Calculations on Ca2CoFe2N3 (#15) (compare: mixture) with BEEF-vdW against the same mixture relaxed again yield an energy in BEEF-vdW above the mixture of its competing phases of -8 meV per atom.
With BEEF-vdW against the same mixture relaxed again, we obtain for WNiRu (#187) (compare: mixture) an energy in BEEF-vdW above the mixture of its competing phases of -4 meV per atom.
Calculations on ordered Ba0.2Ca0.8Te (#166) (compare: mixture) with BEEF-vdW against the same mixture relaxed again yield an energy in BEEF-vdW above the mixture of its competing phases of 17 meV per atom.